Computed values

formula, symmetry, case, method, result, measured
FeGe₂, P4/mmm, magnetic ordering: ferromagnetic, GGA-PBEsol, compression modulus 141 GPa, -
Sc2S3, R-3m, -, rev-vdW-DF2, cell volume per atom 22.1 Å³/atom, -
Pb₅SSe₃Te, R3m, -, LAK, calculated energy band gap 1.06 eV, -
GdInS₂, R3̄m, -, r²SCAN, formation energy from the elements -1.58 eV/atom, -
Nb₃Co₂Mo₂, R3̄m, -, HSE, cell volume per atom 15.6 Å³/atom, -
CaPO₃, R3̄, -, r2SCAN+D3(BJ), cell volume per atom 10.1 Å³/atom, -
Rb2NaP, P63/mmc, -, GGA-PBEsol, lowest optical-branch frequency at the BZ center (negative for an imaginary mode) 52.70 cm⁻¹, -
MgY₂Ag, Amm2, -, PET-OMat-S (machine-learned potential), G_VRH 13.96 GPa; aggregate Young's modulus Y (VRH) 38.00 GPa; relative energy E_rel (reference: P4/mmm structure) 74.89 meV/atom; Poisson's ratio (Hill) 0.361; longitudinal sound speed in the polycrystalline material 3.613 km s⁻¹; aggregate shear-wave velocity VS 1.684 km s⁻¹, -
AgCd₂AlSe₄, P1, "ordered, space group P1, 54% unlike pairs", GGA-PBEsol, total energy with respect to the Cm-ordered phase 11.04 meV/atom, -
A-type La₂O₃, -, -, TM, calculated direct band gap 3.818 eV, "La2O3 (C-form, Ia-3): optical gap = 5.6 eV (film, onset of strong absorption, UV absorption edge)"
HfMoZr2Si4, Pmmm, -, rMS-RPBEl, N(E) within ~0.2 eV of EF 0.499 states/eV per atom, -
wurtzite InSb, P6₃mc, -, r²SCAN, G_VRH 21.96 GPa; aggregate Young's modulus Y (VRH) 56.31 GPa; C11 75.40 GPa; C12 31.20 GPa; C13 21.54 GPa; C33 88.00 GPa, "InSb (zincblende, F-43m): shear modulus = 24.2 GPa (isotropic polycrystal average), Young's modulus = 61.9 GPa (isotropic polycrystal average)"